First-principles data

| crystal | space group | theory | result |
|---|---|---|---|
| C20H28Br2N8 | P-1 | r²SCAN+rVV10 | occupation n_2p per C atom 2.9; normalized first moment of the occupied C 2p projected density of states about the VBM -4.88 eV; occupation n_1s per H atom 0.7; normalized first moment of the occupied H 1s projected density of states about the VBM -5.26 eV; occupation n_2p per N atom 3.1; normalized first moment of the occupied N 2p projected density of states about the VBM -4.45 eV |
| YbAgGe | P-62m, no. 189 | r2SCAN meta-GGA | occupation n_4s per Ge atom 1.3; normalized first moment of the occupied Ge 4s projected density of states about EF -8.39 eV; occupation n_4p per Ge atom 3.1; normalized first moment of the occupied Ge 4p projected density of states about EF -2.16 eV |
| CaAu | Pnma | r2SCAN meta-GGA | occupation n_5d per Au atom 9.8; normalized first moment of the occupied Au 5d projected density of states about EF -4.80 eV |
| La2Rh3Sn5 | Cmc2_1, no. 36 | r2SCAN meta-GGA | occupation n_5s per Sn atom 1.4; normalized first moment of the occupied Sn 5s projected density of states about EF -7.50 eV; occupation n_5p per Sn atom 2.5; normalized first moment of the occupied Sn 5p projected density of states about EF -2.94 eV |
| Mg3Te4O11 | P-1, no. 2 | r2SCAN meta-GGA | occupation n_5s per Te atom 1.3; normalized first moment of the occupied Te 5s projected density of states about the VBM -8.08 eV; occupation n_5p per Te atom 1.9; normalized first moment of the occupied Te 5p projected density of states about the VBM -4.23 eV; occupation n_2p per O atom 5.1; normalized first moment of the occupied O 2p projected density of states about the VBM -2.62 eV |
| CeZrN2Te | P2_1/m, no. 11 | r2SCAN meta-GGA | occupation n_5d per Ce atom 1.7; normalized first moment of the occupied Ce 5d projected density of states about the VBM -3.41 eV; occupation n_4f per Ce atom 1.0; normalized first moment of the occupied Ce 4f projected density of states about the VBM -1.88 eV; occupation n_4d per Zr atom 2.1; normalized first moment of the occupied Zr 4d projected density of states about the VBM -3.50 eV |
| BaGa2Sb2O7 | R32, no. 155 | r2SCAN meta-GGA | occupation n_5s per Sb atom 1.4; normalized first moment of the occupied Sb 5s projected density of states about the VBM -5.73 eV; occupation n_5p per Sb atom 1.6; normalized first moment of the occupied Sb 5p projected density of states about the VBM -2.94 eV; occupation n_2p per O atom 5.0; normalized first moment of the occupied O 2p projected density of states about the VBM -2.38 eV |
| PtCrO2 | R-3m, no. 166 | r²SCAN+U | occupation n_5d per Pt atom 8.6; normalized first moment of the occupied Pt 5d projected density of states about EF -2.96 eV; occupation n_3d per Cr atom 4.1; normalized first moment of the occupied Cr 3d projected density of states about EF -3.84 eV; occupation n_2p per O atom 5.0; normalized first moment of the occupied O 2p projected density of states about EF -5.97 eV |